{"formula": "clean TiN (100) facet", "case": "reaction [C2H3O2]* + MoCl5 → Cl* + [C2H3O2]MoCl4* at a full inhibitor layer of acetic acid (bound by AcOH → C2H3O2* + ½ H2; 5.6 per nm²), A = 1.78 nm², P = 10 Pa", "xc": "transition-state theory on r2SCAN+rVV10", "remark": "not checked against measurements; each molecule is taken to wait as the bound ion; from a constrained structure, not a true saddle; its electronic state is in doubt; with estimated vibrations", "log10 of the reverse rate constant in s⁻¹ at 400 °C": 10.5}
{"formula": "bare W(110) surface", "case": "reaction HfCp(NMe2)3 → C11H22HfN3* + H* (by C-H scission; HfCp(NMe2)3 = (cyclopentadienyl)tris(dimethylamido)hafnium) at a full inhibitor layer of butanal (bound by butanal → C4H7O* + ½ H2; 4.0 per nm²), less one molecule per cell,, A = 1.48 nm², P = 10 Pa", "xc": "transition-state theory on r2SCAN+rVV10", "remark": "not checked against measurements; other bonds change too; with estimated vibrations", "log10 of the reverse rate constant in s⁻¹ at 250 °C": -2.8}
{"formula": "amorphous HfO2 with 6.7 OH/nm²", "case": "reaction O-H* + Hf(NEtMe)4 → O-Hf(NEtMe)3* + HNEtMe (Hf(NEtMe)4 = tetrakis(ethylmethylamido)hafnium) at a full inhibitor layer of aniline (bound by aniline + OH* → C6H6N* + H2O; 4.2 per nm²), A = 1.19 nm², P = 10 Pa", "xc": "transition-state theory on optB88-vdW//r2SCAN+rVV10", "remark": "not checked against measurements; a surface atom is drawn up, over an unknown barrier; an unconfirmed saddle; one patch of a glass that a learned potential made; with estimated vibrations", "log10 of the reverse rate constant in s⁻¹ at 250 °C": 0.1, "log10 of the reaction probability at 250 °C": -20.8}
{"formula": "bare Mo(110) surface", "case": "reaction MoCl5 → MoCl4* + Cl* at a full inhibitor layer of hexafluoroacetylacetone (enol) (bound by Hhfac → C5HO2F6* + ½ H2; 2.6 per nm²), A = 1.54 nm², P = 10 Pa", "xc": "transition-state theory on rev-vdW-DF2//r2SCAN+rVV10", "remark": "not checked against measurements; from a constrained structure, not a true saddle; its electronic state is in doubt; the top may be a constrained point on the way into the layer; with estimated vibrations", "log10 of the reverse rate constant in s⁻¹ at 400 °C": 3.3}